[vdW-DF-cx] Sn2SiGe2 in C2/m, (110) surface plane, 9.7 Å thick film (remark: doubtful): density of states within about 0.2 eV of the Fermi energy = 0.480 states/eV per atom
[rVV10] Mo2TaZrS8 in Pmm2: density of states within about 0.4 eV of the Fermi energy = 0.557 states/eV per atom
[HSE] Rh4CuZnGa2 in P4/mmm, neutral Zn-on-Rh antisite, 32-atom cell, from the pure elements (remark: doubtful: it includes the strain energy of another functional's geometry): formation energy E_f = 0.4 eV
[r2SCAN+SOC] Ag2Pd5Ta in Fmmm: density of states within about 0.4 eV of the Fermi energy = 0.403 states/eV per atom
[r²SCAN] Sc3P2 in Pnma, (010) surface, 5.6 Å film: E_vac − E_F = 3.5 eV
[r2SCAN+SOC] Nb4Ta3 in I4/mmm, (110) surface plane, 4.6 Å thick film: E_vac − E_F = 4.5 eV
[PET-OMat-S (machine-learned potential)] GaNaGeO4 in I-4, Al replacing Ga, 1 out of 5: ΔE_sub = -3.0 eV
[r²SCAN] In5P3As2 in C2, Ga replacing In (site 3 of 3), 1 out of 20: lattice parameter along the a axis = 13.32 Å, b lattice parameter = 5.964 Å, c-axis length = 9.425 Å, mean dopant–neighbour distance over the 4 closest atoms = 2.424 Å, relative change in volume per atom = -1.169 %
[GGA-PBEsol] InCu2Mg in Fm-3m, (110) surface plane, 8.9 Å thick film (remark: doubtful): E_vac − E_F = 4.1 eV
[PET-MAD-S 1.6 (machine-learned potential)] AlV2N in P6_3/mmc, neutral Al vacancy, 32 atoms per supercell, pure elements as reference: formation energy E_f = 2.9 eV
[HSE] Ca5Se4Te in I4/m, (001) surface plane, 6.0 Å thick film: calculated bandgap = 3.3 eV
[r2SCAN+D3(BJ)-ATM] Al2GaBN4 in I-4: directionally averaged hole effective mass (harmonic mean) = 0.633 m0
[HSE] Zn3Cu4 in I4/mmm, neutral Cu antisite on the Zn site (next to 10 Cu and 4 Zn), 35-site supercell: density of states within about 0.4 eV of the Fermi energy = 0.224 states/eV per atom
[MACE-MPA-0 (machine-learned potential)] TiS2 in I4_1/amd, Sc replacing Ti, 1 out of 8: ΔE_sub = -0.7 eV
[r²SCAN] RhRuCaAs2 in I-4m2, (100) surface plane, 6.1 Å thick film: density of states within about 0.2 eV of the Fermi energy = 0.408 states/eV per atom
[GGA-PBEsol] hexagonal Gd2O3 in P-3m1, (11-20) surface plane, 3.7 Å thick film: E_vac − E_CBM = 1.9 eV; vs observed: Gd2O3 (Ia-3): electron affinity = 2.5 eV
[r²SCAN] zinc-blende HgSe, As replacing Hg, 1 out of 16: lattice parameter along the a axis = 6.202 Å, mean dopant–neighbour distance over the 4 closest atoms = 2.635 Å, relative change in volume per atom = 0.926 %
[GGA-PBEsol] Ga5P2Sb3 in Imm2 (remark: without LO-TO splitting): highest phonon wavenumber at q = 0 (without LO–TO splitting) = 353 cm-1
[HISS] TaSi2 in P3_212, Pb replacing Ta, 1 out of 9: density of states within about 0.4 eV of the Fermi energy = 0.235 states/eV per atom
[HSE] SnPbSTe in P2_1/m, (010) surface plane, 4.3 Å thick film: mean distance to the closest neighbouring atom = 2.726 Å, film thickness measured between the outermost atomic centers = 2.066 Å, closest atom–atom distance = 2.598 Å
[OFR2] CrLiK2F6 in Fm-3m, Zn replacing Cr, 1 out of 4: net spin magnetic moment per cell = 8 μ_B, maximum local spin moment = 2.499 μ_B
[PET-MAD-S 1.6 (machine-learned potential)] ScGa4YN6 in C2/m: incompressibility = 214 GPa
[r2SCAN+rVV10] Pb5S3Se2 in Fmmm, P replacing S (site 1 of 2), 1 out of 9: calculated width of the largest electronic gap close to E_F = 0.415 eV, calculated energy separation between the highest filled and lowest empty states = 0.000 eV
[r²SCAN] SnPt2Si2 in P6_3/mmc, Al replacing Sn, 1 out of 8: ΔE_sub = -0.8 eV